{"compound": "I4mm Pb2ZrTiO6(100) [perovskite (110)] with a P4/mbm Nb3Si2(110) overlayer", "method": "r2SCAN+rVV10", "remark": "this method failed a lab check: work of separation", "work of separation [J/m²]": 2.89}
{"compound": "vertical W0.5Mo0.5Se2/WSeTe heterostructure of monolayers", "method": "r2SCAN+rVV10 with HSE06 band edges", "electron barrier from the lower sheet into the upper [eV]": -0.452}
{"compound": "amorphous Ti0.9Ga0.1O1.95/GaN stack", "method": "r2SCAN with hybrid band edges", "remark": "a learned potential made the glass", "hole barrier [eV]": 0.884}
{"compound": "junction between β-AlGa0.5In0.5O3 and β-Ga2O3, pseudomorphic on β-Ga2O3(−201)", "method": "a dielectric-dependent hybrid with spin–orbit coupling", "remark": "this method failed a lab check: barrier for holes", "hole barrier from the first layer into the second [eV]": 0.217}
{"compound": "P63/mmc V2GaC(0001)/Pnma YF3(010) Schottky contact", "method": "r2SCAN+rVV10 with HSE06 band edges", "remark": "this method failed a lab check: a barrier's change between two metals on one substrate", "electron barrier [eV]": 3.23, "hole barrier [eV]": 7.08}
{"compound": "R-3m RbTmS2(0001) on Cmcm Ta3N5(001)", "method": "r2SCAN+rVV10", "work of separation [J/m²]": 0.255, "shortest distance across [Å]": 3.29, "interface dipole [eV]": -1.65}
{"compound": "junction between Ga0.6875In0.3125P and AlAs, pseudomorphic on AlAs(001)", "method": "HSE06 with spin–orbit coupling", "electron barrier from the first layer into the second [eV]": -0.0997, "hole barrier from the first layer into the second [eV]": 0.168, "theoretical first layer's gap [eV]": 1.92, "theoretical second layer's gap [eV]": 1.99}
{"compound": "P63/mmc Be(10-10) on Pm-3m LaAlO3(110)", "method": "r2SCAN+rVV10 with HSE06 band edges", "remark": "this method failed a lab check: a barrier's change between two metals on one substrate", "electron barrier [eV]": 0.741, "hole barrier [eV]": 4.13}
{"compound": "junction between PbTi0.75Zr0.25O3 and SrTi0.25Hf0.75O3, pseudomorphic on SrTi0.25Hf0.75O3(001)", "method": "a dielectric-dependent hybrid with spin–orbit coupling", "remark": "this method failed a lab check: barrier for electrons", "electron barrier from the first layer into the second [eV]": 1.14}
{"compound": "Fd-3m YPt2(100) on Fm-3m Cu(100)", "method": "r2SCAN+rVV10", "work of separation [J/m²]": 2.94, "shortest distance across [Å]": 2.51, "contact potential [eV]": -0.120}
{"compound": "I4/mmm Sr2ZnN2(001) with an I4/mcm Ba3TiS5(001) overlayer", "method": "r2SCAN+rVV10", "work of separation [J/m²]": 0.693, "shortest distance across [Å]": 2.51, "interface dipole [eV]": -0.0930}
{"compound": "C2/c Bi2Se3O10(100) with a P63/mmc Ti2AlN(0001) overlayer", "method": "r2SCAN+rVV10", "remark": "this method failed a lab check: work of separation", "work of separation [J/m²]": 7.14}